{"compound": "LiSbO₂", "space_group": "P3m1", "system": "P = 4 GPa", "method": "PBE+D3(BJ)", "remark": "doubtful", "calculated E_gap [eV]": 0.73}
{"compound": "PbSi5C4Ge2", "space_group": "R3", "method": "r2SCAN meta-GGA", "volumetric mass density [g/cc]": 5.099, "mean nearest-neighbour (NN) spacing [Å]": 2.023, "a [Å]": 5.995, "unit-cell edge length c [Å]": 16.98, "average of the 4 shortest interatomic distances from the Pb site [Å]": 2.446}
{"compound": "cubic CsSnBr₃", "method": "GLLB-SC", "reciprocal of the direction-averaged inverse hole effective mass [m_0]": 0.085}
{"compound": "AuIn₄", "space_group": "Ccce", "method": "r2SCAN meta-GGA", "longest Au bond length in the first coordination shell [Å]": 2.860}